DFT results

Within r2SCAN+U shifted to the HSE06 gap, CaInVF6 (P312) is found to have an optical absorption edge at 1 μm⁻¹ (direct transitions only) of 4.25 eV, a theoretical offset of the absorption onset above the band gap of 1.01 eV, an optical absorption edge at 10 μm⁻¹ (direct transitions only) of 6.11 eV, a direct-transition absorption coefficient α(589 nm) of 0.00 per μm and an ideal solar cell efficiency for a 0.5 μm thick absorber with direct absorption only of 0.8 %.

LiNiPdF6 (P42nm) was studied in r2SCAN+U, where its mean Li Bader volume equals 3.0 Å³, its mean Ni Bader volume equals 8.7 Å³, its mean Pd Bader volume equals 12.3 Å³ and its mean F Bader volume equals 12.9 Å³.

Within r2SCAN+rVV10, Ga2Sn2Bi (P4/mbm) is found to have a tin 5p occupation number per atom of 2.4, an occupied Sn 5p band centre relative to EF of -3.52 eV, a bismuth 6s occupation number per atom of 1.9, an occupied Bi 6s band centre relative to EF of -10.73 eV, a bismuth 6p occupation number per atom of 3.0 and an occupied Bi 6p band centre relative to EF of -2.63 eV.

Within r2SCAN+rVV10, BiSc5Te4 (Immm) is found to have a bismuth 6s occupation number per atom of 1.7, an occupied Bi 6s band centre relative to EF of -11.70 eV, a bismuth 6p occupation number per atom of 4.0, an occupied Bi 6p band centre relative to EF of -3.08 eV, a scandium 3d occupation number per atom of 2.0 and an occupied Sc 3d band centre relative to EF of -2.78 eV.